Calculations on a beryllium atom occupying a gold lattice site (Be_Au) in A15 Ta₃Au (site fraction 1/8) with DFT (PBEsol) yield a DOS within ~0.4 eV of E_F of 1.006 states/eV per atom.
With vdW-DF2, we obtain for a neutral Zr-on-Nb antisite in ZrTi4NbN6 (space group P3m1) (48-atom cell, from the pure elements) (remark: doubtful: it includes the strain energy of another functional's geometry) an E_f of -1.13 eV.